{"formula": "MnCeBa₂O₅", "sg": "Cmc2₁, #36", "xc": "r2SCAN+U", "shear modulus [GPa]": 38, "Young's modulus [GPa]": 101}
{"formula": "Sn₃Ti₂", "sg": "Cmce, #64", "xc": "r2SCAN", "shear modulus [GPa]": 52, "Young's modulus [GPa]": 132}
{"formula": "RuSc₂", "sg": "I4/mcm, #140", "xc": "r2SCAN", "shear modulus [GPa]": 31, "Young's modulus [GPa]": 84}
{"formula": "MnMg₃Te₄", "sg": "I-42m, #121", "xc": "r2SCAN", "shear modulus [GPa]": 13, "Young's modulus [GPa]": 36}
{"formula": "Sb₂Se₂S", "sg": "Pnma, #62", "xc": "r2SCAN+rVV10", "shear modulus [GPa]": 14, "Young's modulus [GPa]": 35}
{"formula": "Cr3P", "sg": "I-4", "xc": "PBEsol", "shear modulus [GPa]": 119, "Young's modulus [GPa]": 309}
{"formula": "Fe₃Zr₂Ge", "sg": "P6₃/mmc, #194", "xc": "r2SCAN", "shear modulus [GPa]": 91, "Young's modulus [GPa]": 222}
{"formula": "VCs₂F₅", "sg": "Pnma, #62", "xc": "r2SCAN+U", "shear modulus [GPa]": 17, "Young's modulus [GPa]": 43}
{"formula": "Sr3Au8", "sg": "Immm", "xc": "r2SCAN", "shear modulus [GPa]": 15, "Young's modulus [GPa]": 43}
{"formula": "VBa₃O₆", "sg": "Cmc2₁, #36", "xc": "r2SCAN+U", "shear modulus [GPa]": 19, "Young's modulus [GPa]": 50}
{"formula": "chalcopyrite AgAlSe2", "sg": "I-42d", "xc": "r2SCAN", "shear modulus [GPa]": 18, "Young's modulus [GPa]": 48}
{"formula": "tetragonal GeS2", "sg": "I-42d", "xc": "r2SCAN+rVV10", "shear modulus [GPa]": 17, "Young's modulus [GPa]": 42, "experiment": "GeS2 (amorphous): shear modulus 8.9 GPa, Young's modulus 20 GPa"}
{"formula": "InZn₂Ti₂", "sg": "P4/m, #83", "xc": "r2SCAN", "shear modulus [GPa]": 51, "Young's modulus [GPa]": 131}
{"formula": "InGaTeS2", "sg": "Cmc21", "xc": "r2SCAN+rVV10", "shear modulus [GPa]": 19, "Young's modulus [GPa]": 49}
{"formula": "NiMn2S4", "sg": "Imma", "xc": "r2SCAN", "shear modulus [GPa]": 31, "Young's modulus [GPa]": 83}
{"formula": "BaZnC₂O₆", "sg": "R3, #146", "xc": "r2SCAN+rVV10", "shear modulus [GPa]": 27, "Young's modulus [GPa]": 74}
{"formula": "Mg₂TeO₅", "sg": "C2/c, #15", "xc": "r2SCAN", "shear modulus [GPa]": 75, "Young's modulus [GPa]": 190}
{"formula": "inverse perovskite AuRb₃O", "xc": "r2SCAN", "shear modulus [GPa]": 10, "Young's modulus [GPa]": 26}
{"formula": "NiDy₂BaO₅", "sg": "Immm, #71", "xc": "r2SCAN+U", "shear modulus [GPa]": 77, "Young's modulus [GPa]": 198}
{"formula": "Si₂ON₂", "sg": "Cmc2₁, #36", "xc": "r2SCAN+rVV10", "shear modulus [GPa]": 101, "Young's modulus [GPa]": 239, "experiment": "shear modulus 100 GPa (ceramic, 99.6% dense), Young's modulus 220 GPa (ceramic, hot-pressed)"}
{"formula": "Ti2Ni3Si", "sg": "P63/mmc", "xc": "r2SCAN", "shear modulus [GPa]": 108, "Young's modulus [GPa]": 273}
{"formula": "ScHBr₂", "sg": "P6₃/mmc, #194", "xc": "r2SCAN", "shear modulus [GPa]": 14, "Young's modulus [GPa]": 35}
{"formula": "ilmenite KSbO₃", "xc": "r2SCAN", "shear modulus [GPa]": 37, "Young's modulus [GPa]": 95}
{"formula": "Na₃MgCO₇P", "sg": "P2₁/m, #11", "xc": "r2SCAN+U", "shear modulus [GPa]": 22.1, "Young's modulus [GPa]": 60}
{"formula": "Ca4Fe9O17", "sg": "C2", "xc": "r2SCAN", "shear modulus [GPa]": 61, "Young's modulus [GPa]": 161}
{"formula": "Ba2ZnF6", "sg": "I4/mmm", "xc": "r2SCAN", "shear modulus [GPa]": 30, "Young's modulus [GPa]": 79}
{"formula": "Fe₂Sr₂O₅", "sg": "Fmmm, #69", "xc": "r2SCAN+U", "shear modulus [GPa]": 54, "Young's modulus [GPa]": 142}
{"formula": "Sc₂Ba₃O₅Te", "sg": "P4/mmm, #123", "xc": "r2SCAN", "shear modulus [GPa]": 48, "Young's modulus [GPa]": 120}
{"formula": "rhombohedral FeF₃", "sg": "R-3c, #167", "xc": "r2SCAN", "shear modulus [GPa]": 37, "Young's modulus [GPa]": 73}
{"formula": "Bi₂NiZr₆", "sg": "P-62m, #189", "xc": "r2SCAN", "shear modulus [GPa]": 60, "Young's modulus [GPa]": 153}
{"formula": "ZrNbGa", "sg": "P63/mmc", "xc": "r2SCAN", "shear modulus [GPa]": 72, "Young's modulus [GPa]": 186}
{"formula": "Al₂InSb₃", "sg": "Cc, #9", "xc": "r2SCAN+rVV10", "shear modulus [GPa]": 29, "Young's modulus [GPa]": 73}